1. Mn6Co5Ni in Immm: r2SCAN magnetic moment per atom 2.10 μB/atom
2. CeAl4 in I4/mmm: r2SCAN magnetic moment per atom 0.20 μB/atom